Simulation summary

1. zirconium nickel gallium antimonide Zr$_2$Ni$_2$GaSb [I$\bar{4}$2d, #122]: r²SCAN+rVV10 formation energy -0.79 eV/atom
2. potassium silver telluride KAg$_3$Te$_2$ [P$\bar{1}$, #2]: r²SCAN+rVV10 formation energy -0.44 eV/atom
3. Ca$_4$PtGa$_3$ intermetallic [Pmm2, #25]: DFT (r2SCAN) formation energy -0.67 eV/atom
4. manganese germanide Mn$_5$Ge [Cmmm, #65]: DFT (r2SCAN) formation energy -0.09 eV/atom
5. yttrium copper antimonide Y$_2$CuSb$_4$ [P4/nmm, #129]: r²SCAN+rVV10 formation energy -0.76 eV/atom
6. hafnium copper nitride Hf$_4$CuN$_2$ [P6$_3$/mmc, #194]: DFT (r2SCAN) formation energy -1.11 eV/atom
7. CsHg(NO$_3$)Br$_2$ [P6$_3$/mmc, #194]: r²SCAN+rVV10 formation energy -0.88 eV/atom
8. Mn$_3$Ir$_5$ intermetallic [Cmmm, #65]: DFT (r2SCAN) formation energy -0.33 eV/atom
9. high-temperature V3O5 [C2/c]: DFT (r2SCAN) formation energy -2.67 eV/atom [experimental value: V3O5 (P2/c): formation enthalpy -465 kcal/mol (298 K)]
10. Sr$_{24}$Ti$_7$O$_{36}$(CO$_4$) [I$\bar{4}$m2, #119]: r²SCANh formation energy -3.12 eV/atom
11. A15 Nb$_3$Ir: r²SCAN+rVV10 formation energy -0.48 eV/atom
12. Cr3C2 [Cmcm]: DFT (r2SCAN) formation energy 0.02 eV/atom [experimental value: Cr3C2 (Pnma): formation enthalpy -85.4 kJ/mol (298 K)]